1. H out-diffusion at the Si-terminated hexagonal MoSi$_2$(10$\bar{1}$1) surface, 9.8 at./nm² of adsorbed H (7 per simulation cell), weakest-bound atom migrating from the deeper (2.15–4.3 Å) to the shallower (≤ 2.15 Å) subsurface region, most stable site in each, others as surface spectators: r²SCAN+rVV10 on rescaled rev-vdW-DF2 geometries (remark: not checked against measurements) overall classical barrier height (ZPE excluded) 0.40 eV
2. H-passivated Ge(110), reaction CH3(g) + H* → CH4(g) (abstraction by a radical) at a surface Ge atom, surface cell area 1.36 nm²: HSE06-D3(BJ)//r²SCAN+rVV10 (remark: r2SCAN+rVV10 missed its lab check on barriers; no saddle was found) E$_a$,overall incl. desorption (largest energy increase from any state to a later one) 0.13 eV
3. O penetration into Ru(10$\bar{1}$1), most weakly bound O adatom at a coverage of 4.5 atoms/nm² (3 per cell), the rest remaining adsorbed, from its most stable surface site to its most stable subsurface site within 2.15 Å of the surface: r²SCAN+rVV10 on rescaled rev-vdW-DF2 geometries (remark: not checked against measurements) overall classical barrier height (ZPE excluded) 3.08 eV
4. outward diffusion of O at the Sc-terminated ScSi(010) surface, axes c < a < b, 1.7 O atoms/nm², from its most stable site 2.15 to 4.3 Å deep to that up to 2.15 Å deep: r²SCAN+rVV10 on rescaled rev-vdW-DF2 geometries (remark: not checked against measurements; run without spin, though it may be magnetic) overall classical barrier height (ZPE excluded) 1.14 eV